1. wurtzite AlN with Be on 25% of the cation sites and Ti on 25% of the cation sites, stress-free, one quasi-random Al24Be12Ti12N48 cell: r2SCAN+rVV10 density (ρ) 3.436 g/cm3, effective polar phonon frequency normal to the c axis 604 cm^-1, ω_eff,∥ of the polar phonons (∥ c) 314 cm^-1
2. WC [P-6m2], free-standing 4.97 nm thick (0001) film, 35 atomic layers, both faces W-terminated, 300 K, current along [1-100]: DFT-r2SCAN (remark: not checked against measurements) Sharvin conductance per unit width 18.4 G₀/nm, G_ballistic/A 0.287 ×10¹⁵ S/m², ratio of ballistic conductance per cross-sectional area to that of the bulk 1.09, CRTA conductivity divided by the bulk value at identical τ 1.06
3. amorphous Si₃N₄ with surface densities of 4.3 NH₂ and 4.3 NH per nm², full inhibitor layer of butanethiol (bound by BuSH + NH2* → C4H9S* + NH3), grafting density 2.6 molecules/nm², 1.16 nm² simulation cell: HSE06-D3(BJ)//r2SCAN+rVV10 (remark: r2SCAN+rVV10 missed its lab check on layers' densities and losses; one patch of a glass that a learned potential made; the slab has a lower form; this layer may not form) total reaction energy of the layer divided by its number of molecules -0.54 eV, re-adsorption reaction energy of the least strongly bound molecule -0.56 eV
4. amorphous phase of In-Ga-Zn-O with 2:1:1 cation stoichiometry, O atom (bonded to 2 In, 1 Ga and 1 Zn at 1.96 to 2.18 Å), pristine structure from quench run 6: DFT-r2SCAN (remark: such values missed their lab check; a learned potential made the glass) ¹⁷O quadrupole coupling constant (C_Q) 1.60 MHz, quadrupolar asymmetry 0.74
5. gas-phase reaction Zr(NEtMe)4 + HF → ZrF(NEtMe)3 + HNEtMe: PBE0-D3(BJ) imaginary frequency of the transition state (absolute value) 102 cm^-1, length of the F-H bond being cleaved at the first-order saddle point 1.046 Å, length of the Zr-N bond being cleaved at the first-order saddle point 2.184 Å, dTS(N-H), forming bond 1.409 Å, dTS(Zr-F), forming bond 3.066 Å
6. aqueous cleavage of the Si-O bond of Si(OH)-O at a corner of the prism Si6O9, on the edge between its two triangles, whose other corners bear H (a cluster model of SiO2) by acid hydrolysis with H3O⁺, 3 additional explicit water molecules, 1 M etchant, associative mechanism: r2SCAN-D4/SMD//B3LYP-D4 (remark: this method missed its lab check; the change with temperature is unreliable; probably too high, as the hydronium must stay beside the bond) common logarithm of the transition-state theory (TST) rate per bond per second in 1 molar etchant at 80 °C -3.0, common logarithm of the transition-state theory (TST) rate per bond per second in 1 molar etchant at 160 °C -1.7
7. initially clean bixbyite In₂O₃(111) with 2.3 adsorbed H atoms per nm², 1.78 nm² supercell: r2SCAN+rVV10 (remark: electrons probably enter the slab's conduction band, so it's sensitive to the cell and method) vacuum-level shift ΔE_vac from the unmodified surface, with the slab-interior potential as reference -0.81 eV
8. the gas-phase reaction SiHCl3 + H2O → SiHCl2(OH) + HCl: transition-state theory on PBE0-D3(BJ) (remark: not checked against measurements; the barrier from the reactants' complex may be much higher) log10 of the effective first-order rate constant in s⁻¹ for 100 Pa of coreactant at 200 °C -4.8, log10 of the effective first-order rate constant in s⁻¹ for 100 Pa of coreactant at 300 °C -3.5, log10 of the effective first-order rate constant in s⁻¹ for 100 Pa of coreactant at 400 °C -2.6
9. platinum–lead neutral-atom pair in isolation, lowest state found, classical two-body scattering using the repulsive portion of V(R), COM collision energy: scalar-relativistic r2SCAN (remark: not checked against measurements) σm at 100 eV 6.10 Å², σm at 300 eV 4.09 Å², σm at 1000 eV 2.41 Å², σm at 3000 eV 1.39 Å²
10. gas-phase reaction AlCl(OH)₂⁻ → AlCl(OH) + OH⁻: ωB97M-V//ωB97X-D3(BJ) (remark: not checked against measurements) dissociation energy D_0 4.13 eV
11. bare W(110), HfCl4 adsorbed on a full inhibitor layer of ethanol (bound by EtOH → C2H5O* + ½ H2; 6.7 per nm²), 1.48 nm² cell, gas at 10 Pa: transition-state theory on optB88-vdW//r2SCAN+rVV10 (remark: not checked against measurements; with estimated vibrations) log10 θ_mol,eq (fractional, non-reactive) at 250 °C -8.2
12. gas-phase reaction Zn(vinyl)Cl → ZnCl + vinyl: CCSD(T)//PBE0-D3(BJ) (remark: not checked against measurements) bond strength as the dissociation enthalpy at T = 298 K 354.3 kJ mol⁻¹
13. a-InGaZnO₄ (cooling rate 3 K/ps), O atom (bonded to 2 In and 1 Ga; 2.77 Å from the defect) at an O vacancy holding one H (charge +1; as H on metal; the missing O was bonded to 1 Ga and 2 Zn; nearest metals Ga at 1.5 Å, Zn at 2.0 Å, Zn at 2.6 Å, Ga at 2.9 Å and Ga at 2.9 Å): LAK on r2SCAN geometries (remark: such values missed their lab check; a learned potential made the glass; includes a lasting rearrangement of the glass) ¹⁷O quadrupole coupling constant (C_Q) 4.26 MHz
14. the gas-phase dissociative electron attachment e⁻ + Mo(PF3) → Mo + PF3⁻: CCSD(T)//ωB97X-D3(BJ) (remark: not checked against measurements; a ground state's spin is unsure) thermodynamic threshold energy at 0 K 0.52 eV
15. N on O's site in amorphous Ga2O3, at an O site originally bonded to Ga at 1.79 Å, Ga at 1.86 Å, Ga at 1.98 Å, Fermi level at the conduction band minimum, against ½N2 and ½O2: DFT-r2SCAN (remark: a learned potential made the glass; not checked against measurements, and a related check on crystals missed; a single hole may be bound too weakly; one site in one model) defect formation energy, q = 0 4.66 eV
16. amorphous SiO₂ surface with 4.1 OH groups per nm², band of the bend of OH bonded to Si (mixed with the Si-O stretch of OH bonded to Si; motion of the slab's own bonds; the lower in wavenumber of 2 such; one mode per cell) at the reacting site before the step O-H* + O-SiH3* → (O)2SiH2* + H2 (earlier: SiH3(NiPr2) binds at O-H and loses NiPr2 as HNiPr2), 1.5 nm² surface cell: r2SCAN+rVV10 (remark: one small patch, and a learned potential made the glass) portion of the band attributable to the stated motion 35 %
17. wurtzite InN [P63mc], interstitial C: r2SCAN with HSE06 band edges + a hydrogenic model with r2SCAN's band mass (remark: an unsure finite-size correction; a lower state may be missing; this method missed its lab check) (+4/+3) defect level above the top of the valence band 0.59 eV, (+4/+3) defect level below the bottom of the conduction band 0.09 eV, (+3/+2) defect level above the top of the valence band 0.63 eV, (+3/+2) defect level below the bottom of the conduction band 0.05 eV, (+2/+1) defect level above the top of the valence band 0.66 eV, (+2/+1) defect level below the bottom of the conduction band 0.02 eV
18. the gas-phase dissociative ionization e⁻ + SiCl2I → SiClI + Cl⁺ + 2 e⁻: r2SCAN-D4//ωB97X-D3(BJ) (remark: not checked against measurements) thermodynamic threshold energy at 0 K 16.20 eV
19. gaseous NbF5(C2H4), name: (ethylene)pentafluoroniobium: B2GP-PLYP-D3(BJ)//ωB97X-D3(BJ) (remark: not checked against measurements; DFT may falsely share the charge between the ion's pieces) adiabatic ionisation potential (AIP) for forming the cation as weakly bound fragments 10.12 eV
20. Al2Sc [Fd-3m], interstitial N: DFT-r2SCAN (remark: not checked against measurements) relative formation energy of N (most stable site = 0) under extreme Al-rich conditions, at which a native defect forms at no energy cost 0.00 eV, relative formation energy of N (most stable site = 0) under extreme Sc-rich conditions, at which a native defect forms at no energy cost 0.00 eV, formation energy relative to the most stable N site, at the midpoint of the chemical potential range 0.00 eV
21. Ge [Fd3̄m], substitutional B on the Ge site at the 90° Shockley partial dislocation, Burgers vector 1/6⟨112⟩, line along ⟨110⟩, glide plane (111), core structure: glide set, with the double-period reconstruction, one defect per 16.1 Å of line: DFT-r2SCAN distance between B and its closest neighboring atom at the core, charge -1 2.09 Å, Loewdin partial charge of the boron atom at the dislocation core, for overall defect charge -1 -0.62 e, distance r from the core center, most stable site, charge state -1 4.5 Å, Voronoi excess volume, before segregation, of its most favourable core site at charge -1 -5.8 %
22. AlN(0001) with three NH₂ and one NH₃ per four surface Al atoms, reaction N-H* + Ru(C6H6)(chd) → N-Ru(C6H6)(chd·H)* (Ru(C6H6)(chd) = (benzene)(1,3-cyclohexadiene)ruthenium), surface cell area 1.00 nm²: HSE06-D3(BJ)//r2SCAN+rVV10 (remark: r2SCAN+rVV10 missed its lab check on barriers; a lower path may exist; the polar slab has an unscreened field) transition-state energy relative to the adsorbed state 2.47 eV, saddle-point energy relative to the isolated reactants 1.80 eV
23. antipolar orthorhombic (Pbca) Hf₀.₅Zr₀.₅O₂ doped with 12.5 cat.% Lu, charge-compensated by oxygen vacancies on 3.12% of the O sites, stress-free, Hf₁₄Zr₁₄Lu₄O₆₂ SQS supercell, one configuration: DFT-PBEsol (remark: not checked against measurements) relative energy with respect to the ferroelectric Pca2_1 phase -2.0 meV per formula unit
24. wurtzite Al₀.₇₅Sc₀.₂₅N with 2.08% Zn on the cation sublattice and 2.08% O on the anion sublattice, fully relaxed, one Al₃₅Sc₁₂ZnN₄₇O SQS, uniform switching through the layered hexagonal (P6_3/mmc) structure: DFT-PBEsol spontaneous polarisation along c, taken as half the switched charge 116.1 μC cm⁻²
25. reaction Ru(EtCp)2* → Ru(cyclo[C(CHCH3)CHCHCHCH])(EtCp)* + H* on Ru(10-11): RPBE//rev-vdW-DF2 (remark: the reactant is unbound in this method, so this means little) activation energy from the adsorbed reactant 0.66 eV
26. supported Ta_3 cluster on bare TaC(100), lowest in energy among the flat-lying isomers: r2SCAN+rVV10 shortest Ta-Ta distance in the cluster 2.57 Å, d_min(C_surf) 2.03 Å, total Bader charge of the cluster 1.02 e, Σm_Hirshfeld over the cluster atoms (spin only) 0.9 Bohr magnetons, adhesion energy of the cluster to the support, without cluster relaxation energy (positive = attractive) 11.32 eV
27. ZnTe [F4̄3m], Ti at an interstitial site: DD-RSH-CAM (remark: a lower state may be missing; this method missed its lab check on levels) zero-phonon line for electron capture in charge state +2 1.52 eV, lattice reorganization energy λ (e⁻ capture, initial q = +2) 0.16 eV, mean phonon energy of the q → q − 1 electron-capture transition with q = +2 22 meV, S (Huang–Rhys, lower bound) for e⁻ capture at q = +2 7.4, classical electron capture barrier ΔEb (initial charge +2) 2.91 eV, luminescence band maximum for radiative capture of an electron by the defect with charge +2 1.36 eV
28. the aqueous cleavage of the Si-C bond of Si(OH)3-C≡CH (a cluster model of a low-k film, as made or after a plasma) by HF2⁻, 3 further explicit waters, etchant at 1 mol/L, associative path: ωB97M-V/SMD//B3LYP-D4 (remark: this method missed its lab check) reactant complex (RC) electronic energy relative to infinitely separated reactants -61.0 kJ mol⁻¹, TS1 electronic energy relative to the free reactants (Si-F bond forms) -18.3 kJ mol⁻¹, electronic energy of formation of the first intermediate (adduct) from the isolated reactants -45.6 kJ mol⁻¹, relative electronic energy of TS2 (Si-C scission, separated reactants as zero) -12.3 kJ mol⁻¹, electronic energy of the second intermediate (bond cleaved, new group on the central atom) relative to the separated reactants -27.2 kJ mol⁻¹, relative electronic energy of TS3 (transfer of 2 H, separated reactants = 0) -17.0 kJ mol⁻¹
29. the gas-phase reaction Ir(acac)3 + HF → IrF(acac)2 + Hacac, acac: acetylacetonato: ωB97M-V//PBE0-D3(BJ) (remark: not checked against measurements; the saddle lies below the separated products; the barrier from the reactants' complex may be much higher) one-step enthalpic barrier at 298 K, measured from the isolated reactants 107.1 kJ mol⁻¹, Δ‡G (one step, 298 K, 1 bar, from separated reactants) 145 kJ mol⁻¹, Δ‡G (one step, 500 K, 1 bar, from separated reactants) 172 kJ mol⁻¹, Δ‡G (one step, 700 K, 1 bar, from separated reactants) 199 kJ mol⁻¹
30. monolayer MoS2 on a polar monolayer of CuInP2Se6, 2×2 on 1×1 cells, the polar layer strained to fit, the polar layer's dipole away from MoS2, which lies on its side without the Cu: HSE06 on r2SCAN+rVV10 geometries (remark: not checked against measurements) valence band maximum relative to the vacuum above (at Γ in the supercell's folded zone) -6.352 eV, layer-projected weight of the valence band maximum (VBM) on layer 1 from the bottom 5 %, layer-projected weight of the valence band maximum (VBM) on layer 2 from the bottom 95 %, E_CBM − E_vac (top-side vacuum, Γ of the supercell BZ) -4.216 eV, fraction of the CBM probability density in layer 1 from the bottom 98 %, fraction of the CBM probability density in layer 2 from the bottom 2 %
31. elementary step SiCl₂* + * → SiCl* + Cl* on Mo(111): harmonic transition-state theory on RPBE//rev-vdW-DF2 (remark: further bonds break past the saddle) decadic logarithm of the forward rate coefficient in s⁻¹ at 200 °C 12.0, decadic logarithm of the forward rate coefficient in s⁻¹ at 300 °C 12.1, decadic logarithm of the forward rate coefficient in s⁻¹ at 400 °C 12.2, log10 of the site-normalized backward rate constant in s⁻¹ at unit coverages, 300 °C -0.1, base-10 logarithm of the reactive sticking coefficient at 300 °C 0.0
32. Σ99 (557)[1-10] symmetric tilt grain boundary in fcc Rh: DFT-r2SCAN (remark: this method missed its lab check) grain boundary energy 1.218 J/m^2, excess volume divided by interface area, δV 0.19 Å